First-principles data

[HSE06] Pd₂Cu₇Sn₃ [Imm2]: calculated electronic band gap = 0.0 eV